Ni2FeCr (I4/mmm); r²SCAN; density: 8.19 g/cc; cohesive energy (E_coh): 4.37 eV/atom; D(EF): 0.415 per eV per atom
Cd2OS (Pmn2_1); HSE; calculated bandgap energy: 0.85 eV